Simulation summary

low-density amorphous InGaZnO4 (4.75 g/cm³), In atom (neighbours O at 2.11, 2.12, 2.15, 2.16 and 2.21 Å; nearest metal Ga at 3.00 Å; 5.48 Å from the defect) at an O vacancy holding one H (charge 0; as H on metal; the missing O was bonded to 2 In and 1 Zn; nearest metals In at 1.6 Å, Zn at 2.4 Å, In at 2.4 Å, Ga at 3.0 Å and In at 3.7 Å) | HSE06 on r2SCAN geometries (remark: not checked against measurements; a learned potential made the glass; it may ionize in a larger cell; this method's Ga and In couplings were 30 to 70% too small in two measured radicals; the isotropic part lacks core polarization; this form is never the stable one in HSE06) | ¹¹⁵In Fermi contact hyperfine coupling: 134 MHz | ¹¹⁵In HFCC (smallest-magnitude principal component): 131 MHz | ¹¹⁵In hyperfine interaction along the principal axis of second-strongest coupling: 131 MHz | largest-magnitude principal value of the ¹¹⁵In hyperfine tensor: 141 MHz
amorphous In-Zn oxide (In:Zn = 2:1), In atom (neighbours O at 2.01, 2.06 and 2.08 Å; nearest metal In at 2.99 Å; 2.94 Å from the defect) with the most spin in its sphere at an O vacancy holding one H (charge 0; as H on metal; the missing O was bonded to 3 In; nearest metals In at 2.1 Å, In at 2.2 Å, In at 2.8 Å, In at 2.9 Å and In at 3.5 Å) | LAK on r2SCAN geometries (remark: not checked against measurements; a learned potential made the glass; the structure isn't a minimum in HSE06; the isotropic part lacks core polarization; this form is never the stable one in HSE06) | ¹¹⁵In Fermi contact hyperfine coupling: 1859 MHz | ¹¹⁵In HFCC (smallest-magnitude principal component): 1774 MHz | ¹¹⁵In hyperfine interaction along the principal axis of second-strongest coupling: 1777 MHz | largest-magnitude principal value of the ¹¹⁵In hyperfine tensor: 2025 MHz
non-crystalline In–Ga–Zn oxide with [In]:[Ga]:[Zn] = 4:2:3, In atom (neighbours O at 2.17, 2.18, 2.21, 2.21, 2.29 and 2.30 Å; nearest metal Zn at 3.02 Å; 7.31 Å from the defect) at an O vacancy holding one H (charge 0; as H on metal; the missing O was bonded to 3 In; nearest metals In at 2.1 Å, In at 2.2 Å, In at 2.3 Å, Ga at 3.0 Å and Zn at 3.4 Å) | LAK on r2SCAN geometries (remark: not checked against measurements; a learned potential made the glass; it may ionize in a larger cell; the isotropic part lacks core polarization; this form is never the stable one in HSE06) | ¹¹⁵In Fermi contact hyperfine coupling: 87.0 MHz | ¹¹⁵In HFCC (smallest-magnitude principal component): 86.0 MHz | ¹¹⁵In hyperfine interaction along the principal axis of second-strongest coupling: 86.0 MHz | largest-magnitude principal value of the ¹¹⁵In hyperfine tensor: 89.0 MHz
non-crystalline In–Ga–Zn oxide with [In]:[Ga]:[Zn] = 4:1:1, In atom (neighbours O at 2.04, 2.07, 2.13 and 2.15 Å; nearest metal Zn at 3.14 Å; 2.51 Å from the defect) at an O vacancy with one H 4.2 Å away (charge 0; as H on metal; the missing O was bonded to 1 In and 2 Ga; the metals nearest to the vacant site are In at 1.9 Å, Zn at 2.0 Å, In at 2.4 Å, In at 2.5 Å and Ga at 3.4 Å) | LAK on r2SCAN geometries (remark: not checked against measurements; a learned potential made the glass; the structure isn't a minimum in HSE06; the isotropic part lacks core polarization; this form is never the stable one in HSE06) | ¹¹⁵In Fermi contact hyperfine coupling: -70.4 MHz | ¹¹⁵In HFCC (smallest-magnitude principal component): -59.1 MHz | ¹¹⁵In hyperfine interaction along the principal axis of second-strongest coupling: -74.2 MHz | largest-magnitude principal value of the ¹¹⁵In hyperfine tensor: -77.8 MHz
amorphous In-Ga-Zn oxide (In:Ga:Zn = 2:1:2), In atom (neighbours O at 2.11, 2.11, 2.12, 2.21 and 2.24 Å; nearest metal Ga at 2.97 Å; 4.84 Å from the defect) at an O vacancy with one H 3.3 Å away (charge 0; as H on metal; the missing O was bonded to 1 In, 1 Ga and 1 Zn; the metals nearest to the vacant site are In at 1.7 Å, Zn at 2.1 Å, In at 2.2 Å, Ga at 3.4 Å and In at 3.5 Å) | LAK on r2SCAN geometries (remark: not checked against measurements; a learned potential made the glass; the isotropic part lacks core polarization; this form is never the stable one in HSE06) | ¹¹⁵In Fermi contact hyperfine coupling: 43.3 MHz | ¹¹⁵In HFCC (smallest-magnitude principal component): 41.0 MHz | ¹¹⁵In hyperfine interaction along the principal axis of second-strongest coupling: 41.4 MHz | largest-magnitude principal value of the ¹¹⁵In hyperfine tensor: 47.4 MHz